Calculations on an O vacancy with added H near the interface of amorphous Al2O3 on amorphous InGaZn4O7 (0.7 Å into the amorphous Al2O3 from interface 1) with HISS (remark: one site in one model; one charge is only metastable; the passivant doesn't stay bonded at the defect; includes a wider rearrangement of the stack; its depth differs with its charge; the same calculation in HSE06 missed its lab check) yield a transition level above valence band of amorphous InGaZn4O7 (+3/+2) of 5.31 eV and a transition level above valence band of amorphous InGaZn4O7 (+3/+1) of 3.44 eV. With TASK, we obtain for a vacant Zn site with added H near the interface between amorphous HfO2 and the amorphous InGaZn4O7 beneath it (2.2 Å into the a-InGaZn4O7 from interface 1) (remark: one site in one model; a metastable level in HSE06; the glass itself may hold the carrier; the passivant doesn't stay bonded at the defect; the defect moves or rebonds away from this site; includes a wider rearrangement of the stack; its depth differs with its charge; the same calculation in HSE06 missed its lab check) a transition level above valence band of amorphous InGaZn4O7 (+1/-1) of 0.37 eV.